| formula | symmetry | case | theory | remark | result |
|---|---|---|---|---|---|
| monoclinic zirconium(IV) oxide | - | (Ge_Zr–Sr_Zr) defect complex | HSE06 | shallow levels aren't counted | min. stable charge state -4 e |
| inverse spinel nickel gallium oxide | P4122, tetragonal | (001)-oriented surface, half a plane of Ga termination above NiGaO4, from the bulk band edges | HSE06 | - | E_vac − E_CBM 3.29 eV |
| Ba2SmCu3O7 | Pmmm | (001) surface, ending in Ba over O and, on the other side, ending in Cu over 2 O | r2SCAN | - | average surface energy of the two slab faces 0.80 J/m²; azimuthally averaged mean surface stress (tensile > 0) 1.7 N/m |
| Pa2N3Cl | C2/m, monoclinic | - | r²SCAN+rVV10 | - | E_hull 0.0 meV atom⁻¹; cohesive energy (E_coh) 6.98 eV/atom; D_calc 8.65 g/cm³; ΔE_f with SOC -2.101 eV/atom |